DFT results

DFT (r2SCAN) run on In9KNi2 (P6/mmm) finished: number of electrons in occupied 5p states per In atom = 2.0, normalized first moment of the occupied In 5p projected density of states about E_F = -3.57 eV
DFT (r2SCAN) run on CoRhAs6 (C2/m) finished: C44 = 83.4 GPa, C55 = 98.7 GPa, C66 = 81.8 GPa, C15 = 7.1 GPa, C25 = -0.1 GPa, C35 = -7.2 GPa
r2SCAN shifted to the HSE06 gap run on Cr3GaS5 (P1) finished: n(0) = 3.02, ε_∞ = 9.11, optical constant n at 589 nm = 3.65, double refraction at long wavelengths = 0.147, double refraction for 589 nm light = 0.237, direct absorption onset at α = 1 μm⁻¹ = 1.95 eV
DFT (r2SCAN) run on Yb5Pt2 (C2/c) (remark: metallic, and in good metals electrons carry most of the heat) finished: K/μ = 2.18, longitudinal speed of sound = 2.68 km/s, transverse sound velocity = 1.43 km/s, mean sound velocity v_m = 1.60 km/s, Θ_D = 159 K, minimum lattice thermal conductivity κ_min = 0.34 W/(m·K)